First-principles data

| Formula | Symmetry | Case | Theory | Remark | Result | experiment |
|---|---|---|---|---|---|---|
| CaRhSiN | #129 | (100) slab, thickness t = 5.8 Å | DFT-r2SCAN | - | mean distance to the nearest neighbour 2.003 Å; distance between the film's outermost nuclei 4.009 Å; shortest distance between two atoms 1.655 Å | - |
| Nb₅C₄N | #166 | S incorporated on the N sublattice, 1-in-4 replacement | DFT-r2SCAN | - | lattice constant a 3.177 Å; lattice constant c 39.33 Å; mean distance from the doped site to its 6 nearest neighbours 2.509 Å; change in volume per atom 2.610 % | - |
| CaCoMnGe₂ | #119 | (100) slab, thickness t = 5.9 Å | GAM | - | net moment 0.84 μB per atom | - |
| DyRuAsO | #129 | - | LDA+U | - | calculated band gap 0.00 eV | - |
| HfTa₂Nb₂C₅ | #12 | - | DFT-PBEsol | - | volume 11.2 Å³ per atom | - |
| SrPd₂ZnAl | #119 | (100) slab, thickness t = 8.3 Å | rev-vdW-DF2 | - | work function 3.88 eV | - |
| Ti₄PdCu | #10 | - | DFT-r2SCAN | - | calculated band gap 0.00 eV | - |
| cubic barium fluoride | #225 | (110) slab, thickness t = 6.5 Å | PBEsol+D3 | - | surface energy 0.66 J/m² | BaF2 (Fm-3m): surface energy = 0.28 J/m² (experimental) |
| Mo2SSe2Te | Cm | sheet, 2 layers | HSE06+D3 | - | calculated smallest direct gap 1.718 eV | - |
| ZrMoAl₆ | #123 | neutral O in an interstitial position, 32-atom supercell, referenced to the pure elements | vdW-DF-cx | doubtful: it includes the strain energy of another functional's geometry | defect formation energy -1.83 eV | - |
| Ca₃FeN₃ | #63 | (110) slab, thickness t = 12.8 Å | DFT-HSE06 | - | net moment 0.43 μB per atom | - |
| CaNiGe | P4/nmm | (100) surface, 10.3 Å film | SCAN+rVV10 | doubtful: it includes the strain energy of another functional's geometry | surface energy 1.13 J/m² | - |